Simulation summary

At the DFT (PBEsol) level, Ag3Zr2 (No. 129) (+2% (100) biaxial strain) shows a volume of 18.9 Å³/atom.